## unsupported 6-cation-layer slab model of the brookite TiO2 (100) surface, hkl in the 9.2 × 5.4 × 5.1 Å cell setting, 1 H2O/28 Å² adsorbed on each face
r²SCAN+rVV10 results
remark: not checked against measurements; sensitive to the arrangement of H
size of the vacuum-level shift from one face to the other: 0.00 eV
ionisation energy change ΔIE from the bare film (bulk band-edge reference, two-face average): -0.57 eV

## a free-standing (101) film of 5 cation layers cut from tetragonal (P42/nmc) ZrO2, indexed on a 3.6 × 3.6 × 5.2 Å cell, with 2 H2O taken up on each face per 45 Å² cell
LDA on r²SCAN+rVV10 geometries results
remark: not checked against measurements; sensitive to the arrangement of H
size of the vacuum-level shift from one face to the other: 0.00 eV

## unsupported slab model of β-Ga2O3(001) built from 6 cation layers of the C2/m crystal, indexed with a = 12.2 Å, b = 3.0 Å, c = 5.8 Å, (2×1) slab, each surface with 2 adsorbed NH3 per 37 Å²
r²SCAN+rVV10 results
remark: not checked against measurements; sensitive to the arrangement of H
size of the vacuum-level shift from one face to the other: 0.43 eV
ionisation energy change ΔIE from the bare film (bulk band-edge reference, two-face average): -3.37 eV

## m-HfO2 (001) slab in vacuum (P21/c, 6 cation layers), with 1 adsorbed H2O per face in a 26 Å² surface unit cell
r²SCAN on r²SCAN+rVV10 geometries results
remark: not checked against measurements; sensitive to the arrangement of H
size of the vacuum-level shift from one face to the other: 0.00 eV

## T-phase (P42/nmc) Hf0.5Zr0.5O2 (101) film with 5 layers of metal ions and vacuum on both sides, 3.6 x 3.6 x 5.2 Å reference cell for hkl, interleaved Hf and Zr planes, top and bottom surfaces each with 3 H2O adsorbed per 45 Å² cell
r²SCAN+rVV10 results
remark: not checked against measurements; it may have no barrier to the lower form; sensitive to the arrangement of H; only metastable
size of the vacuum-level shift from one face to the other: 0.29 eV
ionisation energy change ΔIE from the bare film (bulk band-edge reference, two-face average): -1.28 eV

## (100)-cut slab of θ-Al2O3 (C2/m) with 6 cationic layers and vacuum on both sides, indexed with a = 11.8 Å, b = 2.9 Å, c = 5.6 Å, (2×1) slab, each surface with 3 adsorbed HF per 33 Å²
r²SCAN+rVV10 results
remark: not checked against measurements; some molecules are loosely bound and turn easily; sensitive to the arrangement of H
size of the vacuum-level shift from one face to the other: 0.00 eV
ionisation energy change ΔIE from the bare film (bulk band-edge reference, two-face average): 1.02 eV

## wurtzite AlN (10-10) slab model (space group P63mc, 6 cation layers, no substrate), 2×1 supercell, 3 H2O adsorbed on each surface per 31 Å² cell
r²SCAN on r²SCAN+rVV10 geometries results
remark: not checked against measurements; some molecules are loosely bound and turn easily; sensitive to the arrangement of H
size of the vacuum-level shift from one face to the other: 0.00 eV

## wurtzite ZnO (10-10) slab model (space group P63mc, 6 cation layers, no substrate), 2×1 supercell, 5 H2O adsorbed on each surface per 34 Å² cell
r²SCAN+rVV10 results
remark: not checked against measurements; some molecules are loosely bound and turn easily; sensitive to the arrangement of H
size of the vacuum-level shift from one face to the other: 0.01 eV
ionisation energy change ΔIE from the bare film (bulk band-edge reference, two-face average): 0.06 eV

## isolated MgO(100) slab of 8 cation planes built from the B1 (Fm-3m) phase, 2×2 in-plane cell, NH takes the place of 2 of the oxygen atoms per 35 Å² of each surface
PBEsol on r²SCAN+rVV10 geometries results
remark: not checked against measurements; sensitive to the arrangement of H
size of the vacuum-level shift from one face to the other: 0.00 eV